Simulation summary

free-standing Hf0.5Zr0.5O2 slab (parent phase: polar orthorhombic Pca21, orientation: (001), cation layers: 6), polar axis c, Hf and Zr in alternate planes, 1×2 cell, with 2 × (OH⁻ added on the positive face and H⁺ added on the negative face), doped with 1 La for Hf and 1 F for O per 53 Å² cell, dopants in the outermost cation layer at the polarization's negative face / r²SCAN on r²SCAN+rVV10 geometries (remark: the same calculation in r2SCAN+rVV10 missed its lab check; includes a lasting rearrangement of the host with the dopants in the middle; includes a rearrangement of a face with the dopants in the middle) / segregation energy relative to the film center (negative if favorable) -1.916 eV per La
substrate-free ZrO2 film 6 cation layers thick, cut parallel to the (101) plane of the tetragonal P42/nmc crystal, Miller indices for a 3.6 × 3.6 × 5.2 Å cell, 1×2 supercell, unpassivated, 2 La_Zr + 1 V_O per 91 Å² cell, dopants in the surface cation layer / r²SCAN on r²SCAN+rVV10 geometries (remark: the same calculation in r2SCAN+rVV10 missed its lab check; the doped film is only metastable with the dopants in the middle) / segregation energy relative to the film center (negative if favorable) -1.698 eV per La